Calculated properties

[RPBE//rev-vdW-DF2] SiFI₃* → SiFI₂* + I* on the Mo/Si-terminated (110) surface of tetragonal MoSi₂ (remark: not checked against measurements): surface reaction energy ΔE, each adsorbate in its own cell = -0.73 eV
[r2SCAN on HSE06 geometries] monoclinic HfO2 in P21/c, N on O's site next to Zr on Hf's site, charge 0, spin 1/2, on the O site with 3 Hf at a mean 2.08 Å, about C1 symmetry, nucleus: O with 1 Zr at 2.04 Å and 2 Hf at 2.05 to 2.15 Å, 2.79 Å from the atom with the most spin (remark: this charge is never the stable one): spin density integrated over the atom's Voronoi cell = 0.036 electrons
[BEEF-vdW on rev-vdW-DF2 geometries] (111)-oriented silicon passivated with one hydrogen atom on each topmost atom, ordered monolayer of the alkene C8H3F5 (Si-H* + R-CH=CH2 → Si-CH2CH2R*, R = pentafluorophenyl), 3.91 molecules per nm², 2 per cell (remark: not checked against measurements): ΔE_rxn per molecule (vs uncoated surface + gas, negative if favourable) = -1.65 eV
[r²SCAN] an extra F atom in amorphous Ta36Si14N50, in one cell, at the most stable site, with nearby atoms Ta 2.22, Ta 2.35, Ta 2.40, Ta 2.56 Å away (remark: a most stable site has a host atom moved to another place, and a lower one may have been missed; a learned potential made the glass): Bader atomic charge q(F) = -0.82 e, est. partial vol. of F = 6.1 Å^3, largest single-atom displacement in the host matrix (species: N) = 2.55 Å
[HSE06] zinc oxide (ZnO), Pd substitutional on Zn (Pd_Zn), charge -1, spin 1/2, about Cs symmetry, nucleus: O with 4 Zn at 1.96 to 1.99 Å, 3.25 Å from the atom with the most spin: isotropic ¹⁷O HFCC = -5.32 MHz, anisotropic part b of the ¹⁷O hyperfine interaction (A∥ = a_iso + 2b) = -1.25 MHz, oxygen-17 quadrupole coupling constant (QCC) = 0.28 MHz, electric field gradient asymmetry parameter = 0.16, spin density integrated over the atom's Voronoi cell = 0.008 electrons, s-orbital spin population in the atom's PAW sphere = 0.001 electrons
[r2SCAN on r2SCAN+rVV10 geometries] hydroxylated (0001) surface of hexagonal La₂O₃ with 10.0 OH groups per nm², surface O atom (bonded to 3 La, and to Ta of the adsorbate; 0.2 Å below the adsorbate-free surface's top heavy atom) beside the adsorbed product of the step O-H* + O-Ta(NMe2)4* → (O)2Ta(NMe2)3* + HNMe2 (earlier: Ta(NMe2)5 binds at O-H and loses NMe2 as HNMe2), coverage 0.83 per nm² (remark: one of several forms of this termination; the surface is metastable, as it has a lower form; the product may have lower forms; a little less sure, as it converged slowly): Bader charge on core-ionised O, counting the hole's positive charge = -0.79 e
[r2SCAN+rVV10 on rescaled PBEsol geometries] cobalt (Co) in P6₃/mmc, hexagonal, step along the [1-210] direction, of the type produced by an offcut toward (10-10), on the (10-11)-oriented surface, unreconstructed, terrace ending in a close pair of planes, one layer high, from the vicinal (30-32) surface with terraces 12.5 Å wide, lowest-energy edge termination in PBEsol, whose least coordinated atom is Co with 8 neighbours (remark: such dipoles came out smaller than the few measured ones): step dipole per period along the edge (positive values lower the work function) = -0.005 D
[G0W0@ωB97X-D3(BJ)//ωB97X-D3(BJ)] gaseous RhBr2, name: rhodium dibromide (remark: not checked against measurements): binding energy of occupied level 7, counted from the highest, with levels of like energy grouped = 11.6 eV, binding energy of occupied level 8, counted from the highest, with levels of like energy grouped = 11.7 eV, binding energy of occupied level 9, counted from the highest, with levels of like energy grouped = 11.9 eV, binding energy of occupied level 10, counted from the highest, with levels of like energy grouped = 13.5 eV, binding energy of occupied level 11, counted from the highest, with levels of like energy grouped = 13.6 eV, binding energy of occupied level 12, counted from the highest, with levels of like energy grouped = 14.7 eV
[r²SCAN] amorphous In-Zn oxide (In:Zn = 1:1), O atom (bonded to 2 In and 2 Zn; 2.76 Å from the defect) at interstitial H (charge -1; as a hydroxyl; nearest metals Zn at 2.5 Å, Zn at 2.7 Å, In at 2.8 Å, In at 2.8 Å and In at 3.0 Å) (remark: such values missed their lab check; a learned potential made the glass; it may ionize in a larger cell; metals trap two of the electrons, and in HSE06 such forms are almost never as stable as charge +1): ¹⁷O QCC (C_Q) = -2.15 MHz, quadrupolar asymmetry parameter η_Q = 0.53
[HSE06 ΔSCF on r2SCAN+rVV10 geometries] bare β-Si3N4(0001), C atom (bonded to 3 H and N; C-N 1.50 Å; one of 3 alike) of intact adsorbed Hf(NEtMe)4, coverage 0.67 per nm² (remark: not checked against measurements; the surface is metastable, as it has a lower form; partly dissociated, with a bond stretched by over 18%): C 1s CLS referenced to C bonded to 3 H and N in free Hf(NMeEt)4, average of 4 like atoms = 0.37 eV
[r²SCAN] amorphous InGaZnO4 of low density (5.53 g/cm³), O atom (bonded to 2 In and 1 Ga; 2.93 Å from the defect) at an O vacancy with one H 2.7 Å away (charge -1; as H on metal; the missing O was bonded to 2 In and 1 Zn; the metals nearest to the vacant site are Zn at 1.7 Å, In at 1.7 Å, In at 2.3 Å, Zn at 3.2 Å and In at 3.3 Å) (remark: not checked against measurements; a learned potential made the glass; metals trap two of the electrons, and in HSE06 such forms are almost never as stable as charge +1; without the cell's charged background, about 0.2 eV higher per unit of positive charge; with the core hole its sign may differ): initial-state chemical shift of the O 1s binding energy from its mean in the defect-free film = -0.01 eV, initial-state chemical shift of the O 1s XPS binding energy from the same atom's defect-free value = -0.01 eV
[r2SCAN+rVV10] OH-terminated amorphous SiO₂ (4.1 OH nm⁻²), band of the C-H stretch of CH bonded to two C and Hf (5 modes per cell) at the reacting site after the step O-H* + (O)2Hf(C5H5)(NMe2)* → (O)3Hf(C5H5)* + HNMe2 (earlier: HfCp(NMe2)3 binds at O-H and loses NMe2 as HNMe2, then the grafted group loses NMe2 as HNMe2 to another O-H), 1.5 nm² cell (remark: not checked against measurements; one small patch, and a learned potential made the glass; the product may have lower forms): IR intensity per cell with the field normal to the surface = 0.4 km/mol